Simulation summary

Task: estimate the MACE-MPA-0 (machine-learned potential) result for BaSi₂ [P6/mmm, No. 191] (+0.5% [112̄0] uniaxial strain).
Answer: energy relative to the unstrained structure 0.075 meV atom⁻¹ and uniaxial stress (tension positive) 0.193 GPa

Task: estimate the PET-MAD-S 1.6 (machine-learned potential) result for In₂SnBi₂ [C2/m, No. 12] (-0.5% isotropic strain within the (100) plane) (remark: doubtful: it relaxed to a cell whose proportions differ from the given one's by over 8%).
Answer: energy relative to the unstrained structure 0.030 meV atom⁻¹ and mean in-plane stress σ∥ (positive = tensile) 0.006 GPa